First-principles data

compound, space group, case, functional, remark, mean electron mass [electron masses], measured
HfPN3, Amm2, -, r²SCAN, -, 0.53, -
AgYF2I2, R3m, -, r2SCAN+rVV10+SOC, doubtful, 0.57, -
ordered Sn0.5Si0.5O2, P2_1, under uniaxial strain of +2.4% in the [100] direction, GGA-PBEsol, -, 0.53, -
NaBiO2, R-3m, +3% biaxial strain parallel to (10-10), GGA-PBE, -, 0.34, -
MgGeSSe, R3m, -, GGA-PBE, doubtful, 0.28, -
YGaAlN3, P2_1, -, GGA-PBE, -, 0.69, -
SnGeSi2O8, Pmmm, -, GGA-PBE, -, 0.33, -
In6ClBr5, C2/m, -, r²SCAN, doubtful, 0.20, -
ordered Ge0.2Si0.8, R3m, under uniaxial strain of +1% in the [0001] direction, LDA, -, 0.27, -
Rb3BrI2, P4/mmm, -, LDA, -, 0.27, -
Pb2MoWO8, I-4, "-3% uniaxial strain along [110], other dimensions held", GGA-PBEsol, doubtful, 1.13, -
Lu2Sc2InGa2N7, Imm2, -, GGA-PBEsol, -, 0.33, -
ordered Hf0.5Zr0.5O2, Pc, -, SCAN, -, 1.99, -
LaTa3O9, C2/m, "under uniaxial strain of +2% in the [010] direction, other dimensions fixed", r²SCAN, doubtful, 0.50, -
Zn3Te2S, Cmc2_1, -, mBJ, -, 0.19, -
cubic perovskite strontium hafnate, -, 3 GPa, BLYP, -, 0.50, -
spinel tin nitride, Fd-3m, 6 GPa, GGA-PBE, -, 0.10, -
GaAlS3, Cm, -, GGA-PBEsol, -, 0.55, -
TiSO5, Pnma, -1.6% biaxial strain in the (001) plane, GGA-PBEsol, doubtful, 1.03, -
PbNb2O6 (lead metaniobate), R3, -0.5% biaxial strain parallel to (0001), GGA-PBE, doubtful, 5.30, -
K2GeBr6, Fm-3m, -, r²SCAN, -, 0.33, -
baddeleyite-type titanium dioxide, P2_1/c, -, GGA-PBEsol, -, 1.82, "TiO2 (anatase, I41/amd): electron mass = 1 m_e (single crystal)"
delafossite CuRhO2, R-3m, under uniaxial strain of -1.6% in the [1-100] direction, GLLB-SC, doubtful, 0.57, -
Li2V4O11, C2/m, -, GGA-PBE, doubtful, 1.40, -
W2Mo2S3Te5, Pm, -, GLLB-SC, -, 0.55, -
Sc5AlIn2N8, P2, -, GGA-PBE, -, 0.46, -
Ca3HfTi2O9, P-3m1, in the Sr3HfTi2O9 lattice, GGA-PBEsol, -, 0.66, -
wurtzite boron nitride, -, under uniaxial strain of -1.5% in the [0001] direction, non-SCC DFTB (tight binding), -, 0.68, -
TiPt2S2Se4, -, 2D sheet, GGA-PBEsol, -, 0.81, -
SiO2, P213, +1.2% uniaxial strain along [110], GGA-PBEsol, -, 0.56, "SiO2 (amorphous): electron mass = 0.5 m_e (film, tunnelling effective mass, thermally grown thin oxide, Fowler-Nordheim tunnelling)"
ordered Hf0.75Zr0.25S2, Pmm2, -, revPBE, -, 0.48, -
Zn6MoWN8, Pm, +1.5% biaxial strain parallel to (010), GGA-PBEsol, doubtful, 1.57, -